DFT results

When Zr4Cr (R-3m) is calculated with r2SCAN+rVV10, the heat of formation is 0.20 eV atom⁻¹. We ran PET-MAD-S 1.6 (machine-learned potential) on Sr2TeF2 (I4/mmm, No. 139) and found that its VRH shear modulus G is 32.17 GPa, its polycrystalline Young's modulus (Hill) is 79.89 GPa, its elastic stiffness coefficient c11 is 119.4 GPa, its elastic stiffness coefficient c12 is 8.62 GPa, its elastic stiffness coefficient c13 is 29.32 GPa and its elastic stiffness coefficient c33 is 90.71 GPa. When Nb4AgPd (Cmmm, No. 65) is calculated with N12, the average DOS within approximately ±0.4 eV of the Fermi level is 0.717 states/eV per atom and the enthalpy of mixing ΔH_mix from the Fmmm end members Nb2Pd and Nb2Ag is -0.981 meV atom⁻¹. We ran DFT-r2SCAN on PdNi2Sn4 (R-3m, No. 166) (under 8 GPa pressure) and found that its theoretical energy gap is 0.00 eV. When In4Te3N (Pm-3m, No. 221) is calculated with DFT-r2SCAN, the volumetric mass density is 6.670 g cm⁻³, the average nearest-neighbor distance is 2.987 Å, the lattice parameter along the a axis is 5.973 Å, the average bond length from Te to its 6 closest atoms is 2.987 Å and the average bond length from N to its 6 closest atoms is 2.987 Å. When FrAgCu2Se2 (C2/m, No. 12) is calculated with DD-PBE0, the theoretical energy gap is 3.07 eV. When InAl6P7 (Imm2, No. 44) is calculated with r2SCAN+D3(BJ)-ATM (remark: doubtful), the conduction-band effective mass is 0.34 m_e. When AuLiIn2O4 (P-6m2) (at 4 GPa) is calculated with DFT-PBEsol (remark: without LO-TO splitting), the highest-frequency Γ mode without LO–TO splitting is 899 1/cm. We ran PET-MAD-S 1.6 (machine-learned potential) on Ge3Si (Pmma) and found that its volume per atom is 22.1 Å^3/atom. We ran HSE06+D3 on B2BrI5 (Pm, No. 6) and found that its volume per atom is 42.7 Å^3/atom. When NaAgS (Cmme, No. 67) is calculated with DFT (LDA), the volume per atom is 22.5 Å^3/atom. When Mg4ZnO5 (R-3m, No. 166) is calculated with DFT-r2SCAN, the lattice thermal conductivity at room temperature, averaged over x, y and z is 14.39 W/(m·K), the κ_lat ⊥ c at room temperature is 18.14 W/(m·K), the c-axis κ_lat at room temperature is 6.882 W/(m·K) and the isotopically pure lattice thermal conductivity κ_pure at room temperature, averaged over x, y and z is 15.20 W/(m·K). We ran B3LYP on CaTlAlS4 (Cmcm, No. 63) (at the lattice parameters of CaInAlS4) and found that its theoretical energy gap is 2.22 eV. We ran DFT-PBEsol on K3In2I5 (C2/m, No. 12) and found that its volume per atom is 41.8 Å^3/atom. When monoclinic AlNbO4 (C2/m) (+1.5% uniaxial strain along [010]) is calculated with DFT-r2SCAN, the theoretical energy gap is 4.00 eV. We ran DFT-HSE06 on HfTaMo4 (Cmmm, No. 65) and found that its heat of formation is -0.13 eV atom⁻¹.